tantalum (Im-3m), chromium–vacancy pair moving on the tantalum sublattice, path: the lowest for long-range travel
functional: GGA-PBEsol
remark: this method missed its lab check
migration barrier at a hydrostatic volumetric strain of -1.5%: 1.465 eV
migration barrier at a hydrostatic volumetric strain of +1.5%: 1.368 eV
migration energy at +2% biaxial strain in the (110) plane for the most favorable orientation: 1.311 eV
activation energy for migration in the most favorable orientation, uniaxially stressed along [100] to -1% strain: 1.423 eV
activation energy for migration in the most favorable orientation, uniaxially stressed along [100] to +1% strain: 1.406 eV

zinc-blende InP (F-43m), Ar migration by the interstitial mechanism, path: the lowest for long-range travel, charge 0
functional: r²SCAN
remark: a rival form or path lies close; this method missed its lab check
migration barrier at a hydrostatic volumetric strain of -1.5%: 1.046 eV
migration barrier at a hydrostatic volumetric strain of +1.5%: 0.979 eV
migration energy at -2% biaxial strain in the (001) plane for the most favorable orientation: 1.016 eV
migration energy at +2% biaxial strain in the (001) plane for the most favorable orientation: 0.905 eV
activation energy for migration in the most favorable orientation, uniaxially stressed along [110] to -1% strain: 0.983 eV
activation energy for migration in the most favorable orientation, uniaxially stressed along [110] to +1% strain: 0.956 eV

HfSiO4 (I41/amd), Sb migration by the interstitial mechanism, path: the lowest for long-range travel along one line, charge +3
functional: r²SCAN
remark: a rival form or path lies close; not checked against measurements
migration barrier at a hydrostatic volumetric strain of -1.5%: 1.753 eV
migration barrier at a hydrostatic volumetric strain of +1.5%: 1.870 eV
activation energy for migration under -2% biaxial strain in the (001) plane: 1.692 eV
activation energy for migration in the most favorable orientation, uniaxially stressed along [100] to -1% strain: 1.811 eV
activation energy for migration in the most favorable orientation, uniaxially stressed along [100] to +1% strain: 1.846 eV

W (Im-3m), Pd migration by the vacancy mechanism, path: the lowest for long-range travel, on W's site, paired with a vacancy of W
functional: GGA-PBEsol
remark: this method missed its lab check
migration barrier at a hydrostatic volumetric strain of -1.5%: 1.723 eV
migration barrier at a hydrostatic volumetric strain of +1.5%: 1.673 eV
migration energy at -2% biaxial strain in the (110) plane for the most favorable orientation: 1.587 eV
migration energy at +2% biaxial strain in the (110) plane for the most favorable orientation: 1.541 eV
activation energy for migration in the most favorable orientation, uniaxially stressed along [100] to -1% strain: 1.699 eV
activation energy for migration in the most favorable orientation, uniaxially stressed along [100] to +1% strain: 1.685 eV

rutile tin dioxide (P4_2/mnm), Ag_i diffusion, path: the lowest for long-range travel along one line, charge +2
functional: r²SCAN
remark: the supercell may bias an open shell's anisotropy; not checked against measurements
migration barrier at a hydrostatic volumetric strain of -1.5%: 0.367 eV
migration barrier at a hydrostatic volumetric strain of +1.5%: 0.387 eV
activation energy for migration under -2% biaxial strain in the (001) plane: 0.383 eV
activation energy for migration under +2% biaxial strain in the (001) plane: 0.367 eV
activation energy for migration in the most favorable orientation, uniaxially stressed along [100] to -1% strain: 0.403 eV
activation energy for migration in the most favorable orientation, uniaxially stressed along [100] to +1% strain: 0.402 eV

quartz-type germanium dioxide, Ag_i diffusion, path: the lowest for long-range travel along one line, charge +1
functional: r²SCAN
remark: not checked against measurements
migration barrier at a hydrostatic volumetric strain of -1.5%: 0.161 eV
migration barrier at a hydrostatic volumetric strain of +1.5%: 0.133 eV
activation energy for migration under -2% biaxial strain in the (001) plane: 0.190 eV
activation energy for migration under +2% biaxial strain in the (001) plane: 0.099 eV
activation energy for migration in the most favorable orientation, uniaxially stressed along [100] to -1% strain: 0.177 eV
activation energy for migration in the most favorable orientation, uniaxially stressed along [100] to +1% strain: 0.113 eV

fluorite calcium fluoride, Au_i diffusion, path: the lowest for long-range travel, charge +1
functional: r²SCAN
remark: not checked against measurements
migration barrier at a hydrostatic volumetric strain of -1.5%: 1.009 eV
migration barrier at a hydrostatic volumetric strain of +1.5%: 0.859 eV
migration energy at -2% biaxial strain in the (001) plane for the most favorable orientation: 0.967 eV
migration energy at +2% biaxial strain in the (001) plane for the most favorable orientation: 0.728 eV
activation energy for migration in the most favorable orientation, uniaxially stressed along [110] to -1% strain: 0.862 eV
activation energy for migration in the most favorable orientation, uniaxially stressed along [110] to +1% strain: 0.851 eV

nickel, vanadium–vacancy pair moving on the nickel sublattice, path: the lowest for long-range travel
functional: RPBE
remark: this method missed its lab check
migration barrier at a hydrostatic volumetric strain of -1.5%: 1.045 eV
migration barrier at a hydrostatic volumetric strain of +1.5%: 0.979 eV
migration energy at -2% biaxial strain in the (111) plane for the most favorable orientation: 1.058 eV
migration energy at +2% biaxial strain in the (111) plane for the most favorable orientation: 0.949 eV
activation energy for migration in the most favorable orientation, uniaxially stressed along [100] to -1% strain: 0.977 eV
activation energy for migration in the most favorable orientation, uniaxially stressed along [100] to +1% strain: 0.940 eV

rhombohedral lanthanum aluminate (R-3c), Mn_i diffusion, path: the lowest for long-range travel, charge +2
functional: r²SCAN
remark: rough, as the host's stress is far from linear; a rival form or path lies close; the supercell may bias an open shell's anisotropy; not checked against measurements
migration barrier at a hydrostatic volumetric strain of -1.5%: 2.647 eV
migration barrier at a hydrostatic volumetric strain of +1.5%: 2.529 eV
activation energy for migration under +2% biaxial strain in the (001) plane: 2.270 eV
activation energy for migration in the most favorable orientation, uniaxially stressed along [100] to +1% strain: 2.420 eV

theta-Al2O3 (C2/m), C migration by the interstitial mechanism, path: the lowest for long-range travel along one line, charge -2
functional: r²SCAN
remark: not checked against measurements
migration barrier at a hydrostatic volumetric strain of -1.5%: 1.242 eV
migration barrier at a hydrostatic volumetric strain of +1.5%: 1.390 eV
activation energy for migration under -2% biaxial strain in the (001) plane: 1.025 eV
activation energy for migration with uniaxial stress along [100] giving -1% strain: 1.199 eV
activation energy for migration with uniaxial stress along [100] giving +1% strain: 1.436 eV

gallium phosphide, Ge_i diffusion, path: the lowest for long-range travel, charge 0
functional: r²SCAN
remark: a rival form or path lies close; not checked against measurements
migration barrier at a hydrostatic volumetric strain of -1.5%: 0.917 eV
migration barrier at a hydrostatic volumetric strain of +1.5%: 0.910 eV
migration energy at -2% biaxial strain in the (001) plane for the most favorable orientation: 1.086 eV
migration energy at +2% biaxial strain in the (001) plane for the most favorable orientation: 0.989 eV
activation energy for migration in the most favorable orientation, uniaxially stressed along [110] to -1% strain: 0.947 eV
activation energy for migration in the most favorable orientation, uniaxially stressed along [110] to +1% strain: 0.909 eV

θ-tantalum nitride (P-6m2), He_i diffusion, path: the lowest for long-range travel along one line
functional: GGA-PBEsol
remark: not checked against measurements
migration barrier at a hydrostatic volumetric strain of -1.5%: 1.060 eV
migration barrier at a hydrostatic volumetric strain of +1.5%: 1.068 eV
activation energy for migration under -2% biaxial strain in the (001) plane: 1.143 eV
activation energy for migration under +2% biaxial strain in the (001) plane: 0.972 eV
activation energy for migration with uniaxial stress along [100] giving -1% strain: 1.090 eV
activation energy for migration with uniaxial stress along [100] giving +1% strain: 1.061 eV